Simulation summary

When a Cr_Ga center in InGaZnO₄ in P2/m (Ga and Zn ordered in rows, charge 0, spin 3/2, about Cs symmetry) is calculated with HSE, the combined contribution of all chromium atoms to the net spin magnetisation is 2.82 electrons, the combined contribution of all gallium atoms to the net spin magnetisation is 0.02 electrons, the combined contribution of all indium atoms to the net spin magnetisation is 0.01 electrons, the combined contribution of all oxygen atoms to the net spin magnetisation is 0.14 electrons and the combined contribution of all zinc atoms to the net spin magnetisation is 0.01 electrons.
When a Cr_Hf center in monoclinic HfO₂ in P2₁/c (charge -1, spin 3/2, about C1 symmetry) is calculated with PBEsol on HSE06 geometries, the combined contribution of all chromium atoms to the net spin magnetisation is 2.81 electrons, the combined contribution of all hafnium atoms to the net spin magnetisation is 0.04 electrons and the combined contribution of all oxygen atoms to the net spin magnetisation is 0.15 electrons.
When the (Ge_Si + Crᵢ) complex in Si-I (charge +1, spin 5/2, about C2v symmetry) is calculated with r²SCAN on HSE06 geometries, the combined contribution of all chromium atoms to the net spin magnetisation is 3.76 electrons, the combined contribution of all germanium atoms to the net spin magnetisation is 0.05 electrons and the combined contribution of all silicon atoms to the net spin magnetisation is 1.19 electrons.
We ran r²SCAN on HSE06 geometries on a Cr_Si center in beta-Si₃N₄ in P6₃/m (charge -1, spin 3/2, about Cs symmetry) and found that its combined contribution of all chromium atoms to the net spin magnetisation is 2.65 electrons, its combined contribution of all nitrogen atoms to the net spin magnetisation is 0.23 electrons and its combined contribution of all silicon atoms to the net spin magnetisation is 0.12 electrons.
We ran DD-PBE0 on HSE06 geometries on a Cr_Zn center in zincite (ZnO) (charge +2, spin 1, about C3v symmetry) and found that its combined contribution of all chromium atoms to the net spin magnetisation is 1.88 electrons, its combined contribution of all oxygen atoms to the net spin magnetisation is 0.09 electrons and its combined contribution of all zinc atoms to the net spin magnetisation is 0.04 electrons.
We ran PBEsol on HSE06 geometries on a Cr_Si center in α-quartz SiO₂ in P3₂21 (charge +1, spin 1/2, about C2 symmetry) and found that its combined contribution of all chromium atoms to the net spin magnetisation is 0.86 electrons, its combined contribution of all oxygen atoms to the net spin magnetisation is 0.12 electrons and its combined contribution of all silicon atoms to the net spin magnetisation is 0.02 electrons.
When a Cr_Ga center in β-Ga₂O₃ (charge +2, spin 1/2, on the Ga site with 4 O at a mean 1.84 Å, about Cs symmetry) is calculated with PBEsol on HSE06 geometries, the combined contribution of all chromium atoms to the net spin magnetisation is 0.89 electrons, the combined contribution of all gallium atoms to the net spin magnetisation is 0.04 electrons and the combined contribution of all oxygen atoms to the net spin magnetisation is 0.07 electrons.